First-principles data

| formula | space group | functional | remark | magnetization M [μ_B/atom] |
|---|---|---|---|---|
| perovskite PbCaO$_3$ | - | r²SCAN+rVV10 | - | 0.00 |
| Al$_2$Mn$_4$Ni$_5$Be$_2$Ge$_5$O$_{24}$ | P1 | r2SCAN meta-GGA | the magnetic order is undecided | 0.00 |
| TiCO3 | P1 | r²SCAN+U+rVV10 | - | 0.00 |
| Li$_2$SiO$_3$ | Cmc2$_1$ | r2SCAN meta-GGA | - | 0.00 |
| SnAl$_2$ZnO$_5$ | P$\bar{3}$ | r²SCAN+rVV10 | - | 0.00 |
| MoYSbO$_7$ | P6$_3$mc | r²SCAN+rVV10 | - | 0.00 |
| PtGaAlO5 | P2/m | r2SCAN meta-GGA | - | 0.00 |
| Sr$_4$O$_6$S$_2$ | P2$_1$ | r2SCAN meta-GGA | - | 0.00 |
| Ba10Ni5O17 | Immm | r2SCAN meta-GGA | the magnetic order is undecided | 0.15 |
| Mo9Ge | P4/n | r2SCAN meta-GGA | - | 0.00 |
| RhIn3 | P42/mnm | r2SCAN meta-GGA | - | 0.00 |
| SnMn$_3$VTi | P3m1 | DFT (PBEsol) | - | 0.33 |
| InPd$_3$Si$_4$ | P$\bar{6}$2m | r2SCAN meta-GGA | - | 0.00 |
| Al2Ge | P21/m | r2SCAN meta-GGA | - | 0.00 |
| HfNiBi$_2$O$_6$ | P$\bar{1}$ | r²SCAN+U+rVV10 | - | 0.00 |
| CdAt$_2$ | P4$_2$/nmc | r²SCAN+rVV10 | - | 0.00 |
| Ni$_2$SiO$_5$ | P$\bar{6}$m2 | r²SCAN+U | - | 0.00 |
| AgPtC | P$\bar{3}$ | r2SCAN meta-GGA | - | 0.00 |
| AlPd$_2$Mn$_2$Ge | P4/mmm | r2SCAN meta-GGA | - | 0.00 |
| ZrPdCa$_2$O$_6$ | Pmma | r2SCAN meta-GGA | - | 0.00 |
| AlBe$_4$O$_4$N | R$\bar{3}$m | r2SCAN meta-GGA | - | 0.00 |
| BiCu$_8$ | I4/mmm | r2SCAN meta-GGA | - | 0.00 |
| Bi$_6$ZnNa | C2/m | r2SCAN meta-GGA | - | 0.00 |
| Be$_2$Cu$_2$GeO$_5$ | Ibam | r2SCAN meta-GGA | - | 0.00 |
| V$_4$NaO$_8$ | Cm | r²SCAN+U | - | 0.38 |
| Pt$_4$Ti$_3$Sb$_4$ | I$\bar{4}$2m | r2SCAN meta-GGA | - | 0.00 |
| AgCu$_3$PO$_2$ | P3m1 | r²SCAN+rVV10 | - | 0.00 |
| Ga$_2$ZnNi$_6$V$_3$ | P$\bar{3}$m1 | r2SCAN meta-GGA | the magnetic order is undecided | 0.00 |
| VMg$_3$O$_4$ | R$\bar{3}$m | r²SCAN+U | - | 0.00 |
| SnPd$_6$GeSb | P$\bar{6}$ | r2SCAN meta-GGA | - | 0.00 |
| NiCuCa$_2$N$_2$ | P4$_2$/mnm | r2SCAN meta-GGA | - | 0.17 |
| ZrOs3 | Pm-3m | r2SCAN meta-GGA | - | 0.00 |